First-principles data

formula; symmetry; functional; electron effective mass [m_e]
Al6GaP4As3; R3m, rhombohedral; DFT (r2SCAN); 0.34
MgPb2SSe2; Cmc21; DFT-PBEsol; 0.18